Task: estimate the r2SCAN+U result for Sr2VO9P2 (Cc).
Answer: density 4.25 g/cm^3 and signed distance to the hull of all other phases (positive above) -20 meV/atom